Computed values

Compound	Case	Functional	Remark	Stable charge with the Fermi level at the VBM of Si [e]	Stable charge with the Fermi level at the CBM of Si [e]
a Si dangling bond (backed by three Si) near the interface of HfO2/SiO2 on Si(001) (model 2)	0.6 Å into the Si from interface 4, the lower (001) face of Si against SiO2	r²SCAN	one site in one model; shallow levels aren't counted	0.00	-1
Si vacancy near the interface of SiO2 on Si(001) under 1.5% biaxial compression	depth 2.1 Å in Si (interface 1), site coordinated by 4 Si	r²SCAN	one site in one model; shallow levels aren't counted	1	-1